SrTiO₃ crystallized in a perovskite lattice, (110) film clamped to the lattice of SrMoO3, space group Cc; LDA (remark: not checked against measurements); strain energy relative to the unstrained cell 33.2 meV per formula unit; mean of the two in-plane principal stresses (tension taken as positive) 5.3 GPa; externally imposed biaxial lattice strain (tension taken as positive) 1.70 %
rutile TiO₂, (001) film strained 50% of the way to the lattice of SnO2, space group I-4; PBEsol (remark: not checked against measurements); strain energy relative to the unstrained cell 21.5 meV per formula unit; mean of the two in-plane principal stresses (tension taken as positive) 5.4 GPa; externally imposed biaxial lattice strain (tension taken as positive) 1.91 %
oxygen-deficient Y-doped rutile TiO₂ (2 Ti-site Y and 1 O vacancy in 8 f.u.), lowest arrangement found, (110) film at 0% biaxial strain, space group Imm2; r²SCAN+rVV10 (remark: not checked against measurements; for one orientation of the dopants); strain energy relative to the unstrained cell 0.0 meV per formula unit; mean of the two in-plane principal stresses (tension taken as positive) 0.0 GPa
BaZrO₃ crystallized in a perovskite lattice, (110) film at 0% biaxial strain, space group P-1; PBEsol (remark: not checked against measurements; its symmetry isn't settled); strain energy relative to the unstrained cell 0.2 meV per formula unit; mean of the two in-plane principal stresses (tension taken as positive) 0.1 GPa
TiO₂ (rutile phase, 8-f.u. supercell, 1 Ti replaced with Hf), (110) film at +2% biaxial strain, space group Cm; PBEsol (remark: not checked against measurements; for one orientation of the dopants); strain energy relative to the unstrained cell 28.7 meV per formula unit; mean of the two in-plane principal stresses (tension taken as positive) 6.5 GPa
perovskite SrTiO3, (110) film at -1% biaxial strain, space group C2/m; LDA (remark: not checked against measurements); strain energy relative to the unstrained cell 10.9 meV per formula unit; mean of the two in-plane principal stresses (tension taken as positive) -3.3 GPa
anatase polymorph of TiO₂, (112) film at 0% biaxial strain, space group I41/amd; PBEsol (remark: not checked against measurements); strain energy relative to the unstrained cell 0.0 meV per formula unit; mean of the two in-plane principal stresses (tension taken as positive) 0.0 GPa
perovskite LaScO3, (110) film at 0% biaxial strain, space group P-1; LDA (remark: not checked against measurements); strain energy relative to the unstrained cell 3.4 meV per formula unit; mean of the two in-plane principal stresses (tension taken as positive) -0.1 GPa
Ruddlesden-Popper phase Ca₂HfO₄, (001) film at +2% biaxial strain, space group Pbca; LDA (remark: not checked against measurements); strain energy relative to the unstrained cell 68.9 meV per formula unit; mean of the two in-plane principal stresses (tension taken as positive) 5.0 GPa
rutile TiO₂, (001) film strained 25% of the way to the lattice of RuO2, space group P42/mnm; PBEsol (remark: not checked against measurements); strain energy relative to the unstrained cell 3.2 meV per formula unit; mean of the two in-plane principal stresses (tension taken as positive) -2.5 GPa; externally imposed biaxial lattice strain (tension taken as positive) -0.69 %
oxygen-deficient Sc-doped rutile TiO₂ (2 Ti-site Sc and 1 O vacancy in 8 f.u.), lowest arrangement found, (001) film at +2% biaxial strain, space group Imm2; LDA (remark: not checked against measurements); strain energy relative to the unstrained cell 23.1 meV per formula unit; mean of the two in-plane principal stresses (tension taken as positive) 5.5 GPa
4-formula-unit SrTiO₃ perovskite supercell with 3 Ba substituted for Sr, lowest arrangement found, (001) film at +2% biaxial strain, space group Pmm2; LDA (remark: not checked against measurements; for one orientation of the dopants); strain energy relative to the unstrained cell 28.6 meV per formula unit; mean of the two in-plane principal stresses (tension taken as positive) 3.8 GPa
Ruddlesden-Popper phase Ba₃Zr₂O₇, (001) film at 0% biaxial strain, space group Cmcm; LDA (remark: not checked against measurements; functionals give different space groups); strain energy relative to the unstrained cell 0.4 meV per formula unit; mean of the two in-plane principal stresses (tension taken as positive) 0.0 GPa
rocksalt MgO with 4 Mg replaced by Be in a supercell of 16 formula units, one quasi-random cell, (001) film at +1% biaxial strain, space group P1; PBEsol (remark: not checked against measurements); strain energy relative to the unstrained cell 2.6 meV per formula unit; mean of the two in-plane principal stresses (tension taken as positive) 2.3 GPa
4-formula-unit SrTiO₃ perovskite supercell with 1 Hf substituted for Ti, (001) film at +1% biaxial strain, space group P1; PBEsol (remark: not checked against measurements; for one orientation of the dopants); strain energy relative to the unstrained cell 16.1 meV per formula unit; mean of the two in-plane principal stresses (tension taken as positive) 2.8 GPa
MgO in the B1 (NaCl) phase, (111) film clamped to the lattice of NbN, space group R-3m; LDA (remark: not checked against measurements); strain energy relative to the unstrained cell 95.5 meV per formula unit; mean of the two in-plane principal stresses (tension taken as positive) 16.5 GPa; externally imposed biaxial lattice strain (tension taken as positive) 4.72 %
SrSnO₃ crystallized in a perovskite lattice, (110) film at -2% biaxial strain, space group Pnma; r²SCAN+rVV10 (remark: not checked against measurements); strain energy relative to the unstrained cell 51.9 meV per formula unit; mean of the two in-plane principal stresses (tension taken as positive) -6.6 GPa
TiO₂ (rutile phase, 8-f.u. supercell, 1 Ti replaced with Si), (001) film at +2% biaxial strain, space group C2; r²SCAN+rVV10 (remark: not checked against measurements); strain energy relative to the unstrained cell 23.0 meV per formula unit; mean of the two in-plane principal stresses (tension taken as positive) 5.0 GPa
4-formula-unit SrTiO₃ perovskite supercell with 1 Hf substituted for Ti, (001) film clamped to the lattice of SrMoO3, space group P1; LDA (remark: not checked against measurements; for one orientation of the dopants); strain energy relative to the unstrained cell 8.0 meV per formula unit; mean of the two in-plane principal stresses (tension taken as positive) 2.0 GPa; externally imposed biaxial lattice strain (tension taken as positive) 0.41 %
oxygen-deficient Al-doped rutile TiO₂ (2 Ti-site Al and 1 O vacancy in 8 f.u.), lowest arrangement found, (110) film at -2% biaxial strain, space group Cm; LDA (remark: not checked against measurements); strain energy relative to the unstrained cell 40.6 meV per formula unit; mean of the two in-plane principal stresses (tension taken as positive) -11.2 GPa
rocksalt MgO with 1 Mg replaced by Be in a supercell of 16 formula units, (111) film clamped to the lattice of TiN, space group Cm; LDA (remark: not checked against measurements); strain energy relative to the unstrained cell 1.8 meV per formula unit; mean of the two in-plane principal stresses (tension taken as positive) 2.5 GPa; externally imposed biaxial lattice strain (tension taken as positive) 0.66 %
4-formula-unit SrTiO₃ perovskite supercell with 1 Zr substituted for Ti, (001) film clamped to the lattice of LaNiO3, space group P4; PBEsol (remark: not checked against measurements; for one orientation of the dopants); strain energy relative to the unstrained cell 117.9 meV per formula unit; mean of the two in-plane principal stresses (tension taken as positive) -10.0 GPa; externally imposed biaxial lattice strain (tension taken as positive) -3.84 %
rutile TiO2 with 2 Al for Ti and 1 O vacancy in 16 formula units, lowest arrangement found, (100) film at +2% biaxial strain, space group P1; r²SCAN+rVV10 (remark: not checked against measurements; the rutile cell can't hold a distortion that may lower it); strain energy relative to the unstrained cell 24.4 meV per formula unit; mean of the two in-plane principal stresses (tension taken as positive) 6.2 GPa
perovskite SrTiO3, (001) film clamped to the lattice of BaSnO3, space group Ima2; PBEsol (remark: not checked against measurements); strain energy relative to the unstrained cell 211.2 meV per formula unit; mean of the two in-plane principal stresses (tension taken as positive) 8.0 GPa; externally imposed biaxial lattice strain (tension taken as positive) 5.89 %